| compound | system | theory | remark | result |
|---|---|---|---|---|
| a free-standing (111) film of 5 cation layers cut from non-polar orthorhombic (Pbcn) Hf0.5Zr0.5O2 | indexed on a 4.9 × 5.7 × 5.2 Å cell, Hf and Zr in alternate planes, with 2 × (O replaced by 2 F) on each face per 48 Å² cell | r²SCAN+rVV10 | not checked against measurements | mean cation–O bond length for 3-coordinate O on the higher-vacuum-level side 2.10 angstrom; avg. O Bader charge (bound to 3 cations, higher-E_vac face) -1.34 e |
| a free-standing (100) film of 6 cation layers cut from rutile (P42/mnm) GeO2 | 2×2 cell, with 5 H2O taken up on each face per 51 Å² cell | r²SCAN+rVV10 | not checked against measurements | average metal–oxygen bond distance for surface O bonded to 3 cations 1.89 angstrom; average Bader charge of 3-fold coordinated surface O -1.30 e; mean d(M–OH) for surface OH bonded to 1 cation 1.85 angstrom; mean Bader charge of surface μ_1-OH -0.65 e; mean cation–OH bond distance for 2-fold coordinated OH at the surface 1.90 angstrom; average net charge from Bader analysis of surface OH attached to 2 metal centers -0.63 e |
| free-standing TiO2(100) (α-PbO2-type parent phase, Pbcn, No. 60, thickness of 6 cation layers) | indexed on a 4.5 × 5.5 × 4.9 Å cell, with 3 H2O taken up on each face per 27 Å² cell | r²SCAN+rVV10 | not checked against measurements | average metal–oxygen bond distance for surface O bonded to 3 cations 1.97 angstrom; average Bader charge of 3-fold coordinated surface O -1.18 e; mean d(M–OH) for surface OH bonded to 1 cation 1.86 angstrom; mean Bader charge of surface μ_1-OH -0.58 e; mean cation–OH bond distance for 2-fold coordinated OH at the surface 1.99 angstrom; average net charge from Bader analysis of surface OH attached to 2 metal centers -0.59 e |